Computed values

We ran r2SCAN+rVV10 on a substrate-free ZrO<sub>2</sub> film with a thickness of 5 cation layers, cut parallel to the (111) plane of the polar Pca21 crystal (polar axis c, with 1 × (O added as a peroxide) on each face per 46 Å² cell) (remark: not checked against measurements; includes the effect of the field from its faces' net charge; it may have no barrier to the lower form; only metastable) and found that its excess stress per face along the cell's 7.17 Å edge (positive if tensile) is 2.81 N/m, its excess stress per face perpendicular to the cell's 7.17 Å edge (positive if tensile) is 4.10 N/m and its magnitude of the shear excess stress per face along the cell's 7.17 Å edge is 1.17 N/m.